With DD-RSH-CAM, we obtain for aluminum on the silicon site in ordered SiSe1.5S0.5 (space group Cm, no. 8) (remark: further charges may be stable) a charge-state transition level (0/-1) referenced to the VBM of 0.96 eV and a charge-state transition level (0/-1) under the CBM of 2.71 eV. Calculations on potassium on the barium site in BaY4Si5O17 (space group P21/m, no. 11) with r2SCAN with HSE06 band edges (remark: further charges may be stable) yield a ZPL position for electron capture by a center of charge 0 of 5.06 eV, a Franck-Condon shift dFC for capture of an electron by a center of charge 0 of 1.43 eV, a mean energy of the phonons coupled to electron capture by a center of charge 0 of 72 meV, a lower limit on the Huang–Rhys factor for electron capture by a center of charge 0 of 19.7, a configuration-coordinate crossing-point barrier for electron capture by the 0 charge state of 2.32 eV and an emission peak energy for radiative electron capture in charge state 0 of 3.64 eV. Calculations on interstitial silver (Ag_i) diffusion in polar orthorhombic HfO2 (+1 charge state) with HSE06 hybrid DFT (remark: this method missed its lab check) yield a diffusion barrier along [0 0 1] of 1.27 eV. With r2SCAN meta-GGA, we obtain for the (110) surface of Co8Ge (space group I4/mmm) (ending in 3 Co over 3 Co) a workfunction of 4.31 eV. With r2SCAN with HSE06 band edges, we obtain for a barium antisite on the scandium site in Ba3Sc4O9 (space group R-3m, no. 166) (6c position, (x, y, z) = (0, 0, 0.16)) (remark: further charges may be stable) a ZPL position for electron capture by a center of charge 0 of 3.58 eV, a Franck-Condon shift dFC for capture of an electron by a center of charge 0 of 1.50 eV, a mean energy of the phonons coupled to electron capture by a center of charge 0 of 58 meV, a configuration-coordinate crossing-point barrier for electron capture by the 0 charge state of 0.72 eV, an emission peak energy for radiative electron capture in charge state 0 of 2.08 eV and a spectral width of the emission at T = 300 K (e⁻ capture, initial q = 0) of 0.77 eV. Calculations on a sulfur vacancy defect in ZrS2 (space group R-3m, no. 166) (growth environment most conducive to this defect, lattice site 6c (0, 0, 0.21)) with r2SCAN+rVV10 with HSE06 band edges (remark: further charges may be stable) yield an E_form (EF at midgap) of 1.02 eV. With r2SCAN+rVV10, we obtain for the (001) face of CuTiSn2S5 (space group Cmc21, no. 36) (S termination above Sn) a workfunction of 5.57 eV. With r2SCAN meta-GGA, we obtain for the (111) face of Li3Pd (space group Fm-3m, no. 225) (half a layer of Li termination above Li and Pd) a perpendicular relaxation of the outermost lithium atoms away from the slab's central plane of -0.29 Å.